Calculated properties

At the PBEsol level, ZnV4C2P (P-6m2, #187) shows a theoretical VBM–CBM gap of 0.00 eV.

At the r2SCAN level, Ta2Ti2MoP5 (P-6m2) shows a net spin moment of 0.15 Bohr magnetons per atom.